When the gas-phase dissociative electron attachment e⁻ + TaF5(NCMe) → TaF5⁻ + MeCN (NCMe: acetonitrile) is calculated with PBE0-D3(BJ)//ωB97X-D3(BJ) (remark: not checked against measurements), the thermodynamic threshold (T = 0 K) is -0.17 eV. When Mo/N-terminated β-Mo₂N(001) with adsorbed Mo(NH)(PF₃)₂ is calculated with rev-vdW-DF2, the Bader net charge Q_ads is -1.17 e, the change in work function due to adsorption of one adsorbate per 1.62 nm² is 0.54 eV and the harmonic ν_max of the adsorbate is 3394 1/cm. We ran detailed balance with unit sticking on optB88-vdW//rev-vdW-DF2 on surface-bound CH₃F on silicon-terminated tetragonal MoSi₂(112) (remark: the same calculation in rev-vdW-DF2 missed its lab check on binding energies) and found that its log10 of the rate constant for desorption in s⁻¹ at 200 °C is 11.7, its log10 of the rate constant for desorption in s⁻¹ at 300 °C is 12.0 and its log10 of the rate constant for desorption in s⁻¹ at 400 °C is 12.2. We ran HSE06 on r2SCAN geometries on an O atom (bonded to 1 In and 3 Zn; 2.73 Å from the defect) at an O vacancy holding two H (charge 0; as two H on metals; the missing O was bonded to 1 In and 3 Zn; nearest metals Zn at 2.0 Å, Zn at 2.1 Å, In at 2.4 Å, Zn at 2.6 Å and Zn at 2.6 Å) in a-InZnO (In:Zn = 1:5) (remark: such values missed their lab check; a learned potential made the glass) and found that its ¹⁷O C_Q is 2.35 MHz. When Li_i in amorphous Y₂Si₂O₇ (q = +1, cell-to-cell mean) is calculated with r2SCAN+rVV10 on r2SCAN geometries (remark: not checked against measurements; a learned potential made the glass), the barrier to diffuse 10 Å from its lowest-energy site is 1.52 eV. We ran DD-PBE0 on HSE06 geometries on the Siᵢ defect in 4H-silicon carbide (4H polytype, charge +3, spin 1/2, about C3v symmetry, nucleus: C with 4 Si at 1.89 to 1.91 Å, 2.68 Å from the atom with the most spin, mean of 3 alike) (remark: this charge is never the stable one) and found that its isotropic ¹³C hyperfine coupling constant is 19.6 MHz, its dipolar part of the ¹³C hyperfine interaction, (A∥ − A_iso)/2 is 3.91 MHz and its spin-up minus spin-down electron count in the atom's Voronoi cell is 0.043 electrons. We ran transition-state theory on rev-vdW-DF2//r2SCAN+rVV10 on Mo(CO)6 adsorbed on a full inhibitor layer of benzenethiol (bound by PhSH → C6H5* + S* + ½ H2; 2.0 per nm²) on bare W(110) (1.48 nm² cell, gas at 10 Pa) (remark: not checked against measurements; with estimated vibrations) and found that its base-10 logarithm of the equilibrium fractional coverage of the intact adsorbate at 250 °C, without reactions is -10.9. We ran DFT (r2SCAN) on the Clᵢ defect in tetragonal perovskite barium titanate (remark: the perfect host is probably unstable at 0 K; the guest may have taken a host atom's site) and found that its Bader charge on Cl for defect charge state q = +1 is -0.69 e and its Bader charge on Cl for defect charge state q = -1 is -0.71 e. We ran r2SCAN+rVV10 on ZrO₂:(Nb,N) in the polar Pca2₁ phase, 12.5% cation-site Nb and 6.25% anion-site N (fully relaxed, single Zr₂₈Nb₄O₆₀N₄ SQS) (remark: not checked against measurements) and found that its bulk modulus (Voigt–Reuss–Hill average) is 211 GPa and its arithmetic mean of the Voigt and Reuss shear moduli is 109 GPa. When the HF-assisted Si(NH₂)₃-N(SiH₃)₂ + H2O reaction (aqueous Si–N cleavage, silicon nitride cluster model) (3 additional explicit water molecules, 1 M etchant, associative mechanism) is calculated with ωB97M-V/SMD//B3LYP-D4 (remark: this method missed its lab check; probably overstates the barrier, as another protonated group would leave first; ωB97M-V's Si-N barriers are far below those from measured etch rates), the Δ‡G at 25 °C (greatest increase from the reactants or any preceding local minimum) is 91.7 kJ/mol and the lg(k/s⁻¹) per bond from Eyring theory at 25 °C and c(etchant) = 1 mol/L is -3.3. We ran DFT (r2SCAN) on an In atom (bonded to 5 O; 2.66 Å from the defect) at interstitial H (charge +1; as a hydroxyl; nearest metals Zn at 2.5 Å, Zn at 2.5 Å, In at 2.7 Å, Ga at 3.0 Å and Ga at 3.0 Å) in amorphous InGaZnO4 (cooled at 270 K/ps) (remark: such values missed their lab check, which had only other elements; a learned potential made the glass) and found that its ¹¹⁵In quadrupole coupling C_Q (eQV_zz/h) is 192 MHz and its quadrupole asymmetry parameter η is 0.88. We ran r2SCAN+rVV10 on CHF₃ adsorbate on NH₂/NH-terminated β-Si₃N₄(0001) (6.0 NH₂ nm⁻², 6.0 NH nm⁻²) (0.67 intact molecules per nm²) and found that its d_min(C_ads···N_surf), nonbonded is 3.18 Å, its maximum adsorption-induced C–F bond length change is 0.006 Å and its maximum adsorption-induced C–H bond length change is -0.004 Å. We ran harmonic transition-state theory on r2SCAN+rVV10//rev-vdW-DF2 on Ru(PF₃)₅* → Ru(PF₃)₄* + PF₃* on Ru(0001) precovered with 3.8 N atoms/nm² (simulation cell of 1.59 nm² in the surface plane) (remark: the same calculation in rev-vdW-DF2 missed its lab check on clean surfaces' barriers; the barrier may be too high, as the path starts above the reactants' lowest state; further bonds break past the saddle) and found that its log10 of the forward rate constant in s⁻¹ at 200 °C is 2.9, its log10 of the forward rate constant in s⁻¹ at 300 °C is 4.6, its log10 of the forward rate constant in s⁻¹ at 400 °C is 5.8 and its log10 of the reactive sticking coefficient at 300 °C, neglecting site blocking by the layer is -5.9. When the reaction OH* → O* + H* (decomposition of an adsorbed fragment; the group's H moves to a surface Si atom that is two bonds from its site, and its O atom bonds to a surface Si atom that is bonded to its site) at the two atoms of one dimer (Si-OH and Si-H) on clean Si(001)-(2×1) apart from the reaction site (2.36 nm² slab cell) is calculated with HSE06-D3(BJ)//r2SCAN+rVV10 (remark: not checked against measurements), the reaction energy (negative = exothermic) is 0.09 eV and the ΔE to the best-site product found is -0.53 eV. We ran DFT (r2SCAN) on the Σ13 (320)[001] symmetric tilt grain boundary in fluorite CoSi2 (remark: may include another fault beside the boundary; a lower structure may exist; may depend on the cell's size) and found that its radius of the largest empty sphere, measured to the nearest atom center is 2.47 Å. When oxidation by aqueous peracetic acid (PAA) of the Ge–Ge bond in germanium modeled as a GeH₂F–GeH₃ cluster (extra explicit H2O: 3, etchant: 1 mol/L, reaction type: multistep oxidation) is calculated with ωB97M-V/SMD//B3LYP-D4 (remark: this method missed its lab check; probably too high, as this functional overestimates saddles with a long O-O bond; ωB97M-V's barriers for Ge and SiGe are far above those from measured etch rates), the ΔE‡_elec(gas) contribution to ΔG‡ (25 °C) is 103.2 kJ/mol, the continuum solvation term of the activation Gibbs energy ΔG‡ at 25 °C is -27.4 kJ/mol, the zero-point vibrational energy (ZPVE) contribution to the Gibbs energy of activation at 25 °C is -2.1 kJ/mol, the finite-temperature enthalpy correction to the Gibbs free energy barrier (without ZPVE) at 25 °C is -0.1 kJ/mol and the −TΔS‡ at 25 °C is 53.9 kJ/mol. We ran a mean-field microkinetic model on rev-vdW-DF2 (worse than guessing on published processes) on thermal ALD of Rh on Rh(111) from Rh(EtCp)(CO)2, then H2O2 (doses: 10 Pa for 2 s then 100 Pa for 10 s, with 5 s purges) (remark: this model missed its lab check; the model has no sink for the precursor's carbon, so any that stays limits growth; by-products leave only because the model's crowding weakens their binding; self-limited growth, with solid C favoured) and found that its net growth per cycle (GPC) of Rh at 200 °C is 3.1 atoms/nm². When gaseous Zn(MeCp) (name: (methylcyclopentadienyl)zinc) is calculated with ωB97X-D3(BJ), the zero-point energy EZP is 3.030 eV. We ran DFT (r2SCAN) on an extra F atom in amorphous MoN (in one cell, at the most stable site, with nearby atoms Mo 2.08, Mo 2.22, Mo 2.40 Å away) (remark: a most stable site has a host atom moved to another place, and a lower one may have been missed; a learned potential made the glass) and found that its Bader charge on F is -0.76 e, its estimated partial volume per F atom is 6.4 Å³ and its largest displacement of any host atom (here N) is 2.91 Å. We ran HISS on an N dangling bond (backed by three Ga) near the interface of Al₂O₃ on GaN(0001) (in the GaN, 1.2 Å away from interface 2 with Al₂O₃, nitrogen face (0001̄)) (remark: one site in one model; shallow levels aren't counted) and found that its preferred charge state in the p-type limit (Fermi level at the GaN VBM) is 0.00 e and its stable defect charge state at EF = EC of GaN is -1 e. When scandium-doped HfO₂ in the polar Pca2_1 phase, Sc on 6.25% of cation sites with compensating V_O on 1.56% of O sites (fully relaxed, single Hf₃₀Sc₂O₆₃ SQS) is calculated with r2SCAN+rVV10, the ⟨ε^S⟩, static relative permittivity is 20.8, the εa at fixed strain (static, long axis) is 18.5, the strain-clamped static dielectric constant εbb is 22.1 and the static dielectric tensor component ε33 at fixed strain, with 3 along the polar axis c is 21.7. We ran ωB97X-D3(BJ) on the transition state for conversion of TiI₄ and HCl into TiClI₃ and HI by homogeneous vapor-phase protonolysis (singlet pathway) and found that its interatomic distance R(Ti-I) of the cleaving bond is 2.84 Å, its Mayer bond order for the Ti-I bond being cleaved is 0.65, its interatomic distance R(H-Cl) of the cleaving bond is 1.63 Å, its Mayer bond order for the H-Cl bond being cleaved is 0.35, its forming Ti–Cl bond length is 2.40 Å and its Mayer bond order of the forming Ti-Cl bond is 0.76. We ran rev-vdW-DF2 on the elementary step cyclo[C(CCH₂)CHCHCHCH]* → cyclo[C(CCH)CHCHCHCH]* + H* on the Al/Ir-terminated IrAl(110) surface (remark: not checked against measurements) and found that its reaction energy with each species adsorbed separately is -0.01 eV. We ran DFT (PBEsol) on TaC (Fm-3m) (in tension along [100], other stresses relaxed) (remark: past the first instability in r2SCAN) and found that its Cauchy stress at 7.5% tensile strain is 37.0 GPa, its Cauchy stress at 10% tensile strain is 42.3 GPa, its Cauchy stress at 12.5% tensile strain is 45.1 GPa, its Cauchy stress at 15% tensile strain is 45.7 GPa, its Cauchy stress at 17.5% tensile strain is 45.3 GPa and its Cauchy stress at 20% tensile strain is 44.1 GPa. When gaseous Ru(C2H4)(CO)⁺ (doublet, cation of: carbonyl(ethylene)ruthenium) is calculated with PBE0-D3(BJ)//ωB97X-D3(BJ), the quartet–doublet electronic energy gap (EQ − ED) is 0.34 eV. We ran optB88-vdW//rev-vdW-DF2 on the reaction Ti(cyclo[CCHCHCHCH])* → Ti* + cyclo[CCHCHCHCH]* on Si-terminated C54-TiSi2(111) (remark: this method puts whole depositions too far uphill; the surface itself rearranges) and found that its reaction energy with each species adsorbed separately is 1.43 eV. We ran ωB97M-V/SMD//B3LYP-D4 on aqueous Si-N bond scission in Si(NHSiH₃)F₂-NHSiH₃ (a cluster representing silicon nitride) by HF in the presence of H₃O⁺ (microsolvated by 3 additional H2O, c(preassociated etchant) = 1 mol/L, associative path) (remark: this method missed its lab check; ωB97M-V's Si-N barriers are far below those from measured etch rates) and found that its Δ‡G at 25 °C (greatest increase from the reactants or any preceding local minimum) is 53.2 kJ/mol and its log10 of the Eyring rate constant per bond (s⁻¹) at 25 °C and 1 M preassociated etchant is 3.5. We ran r2SCAN+rVV10 on an isolated slab with 8 metal-atom layers built from bulk P42/nmc HfO₂ in the (100) orientation (indexed with a = 3.6 Å, b = 3.6 Å, c = 5.2 Å, O adatoms in a peroxo configuration, 3 per 37 Å² cell on each face) (remark: not checked against measurements; it may have no barrier to the lower form; only metastable) and found that its mean bond length of peroxide O bound to 3 cations (at the face with the lower vacuum level) is 2.15 Å and its mean Bader charge of peroxide O bound to 3 cations (at the face with the lower vacuum level) is -0.79 e. When the etch reaction ZnO(s) + 2 HCl(g) + CH3CN(g) → ZnCl2(CH3CN)(g) + H2O(g) of bulk ZnO (P63mc) is calculated with HSE06-D3(BJ)//r2SCAN+rVV10 (remark: only r2SCAN+rVV10 has a lab check's verdict), the overall reaction energy per removed atom is -0.65 eV. We ran ωB97M-V//ωB97X-D3(BJ) on the gas-phase dissociation SiEt4 → SiEt3 + C2H5 (remark: not checked against measurements) and found that its ΔE_diss(0 K) is 3.85 eV. We ran ωB97M-V/SMD//B3LYP-D4 on Si–N bond cleavage by aqueous HF₂⁻ in the silicon nitride cluster model Si(NHSiH₃)₂(NH₂)-NHSiH₃ (3 additional explicit water molecules, 1 M etchant, associative mechanism) (remark: this method missed its lab check; probably overstates the barrier, as another protonated group would leave first; ωB97M-V's Si-N barriers are far below those from measured etch rates) and found that its Δ‡G at 25 °C (greatest increase from the reactants or any preceding local minimum) is 79.8 kJ/mol, its lg(k/s⁻¹) per bond from Eyring theory at 25 °C and c(etchant) = 1 mol/L is -1.2 and its common logarithm of the per-bond second-order rate constant k2 in L mol⁻¹ s⁻¹ (Eyring theory, 25 °C, infinite dilution) is 4.8. When the gas-phase DEA channel Al(OH)₃ + e⁻ → Al(OH)₂⁻ + OH is calculated with PBE0-D3(BJ)//ωB97X-D3(BJ) (remark: not checked against measurements), the thermodynamic threshold (T = 0 K) is 3.94 eV.